First-principles data

1. NH4OCN [P4/nmm]: r²SCAN+rVV10 C 2p orbital occupancy per atom 1.9, occupied C 2p band center relative to the valence band maximum -4.33 eV, H 1s orbital occupancy per atom 0.5, occupied H 1s band center relative to the valence band maximum -7.12 eV, O 2p orbital occupancy per atom 4.6, occupied O 2p band center relative to the valence band maximum -3.62 eV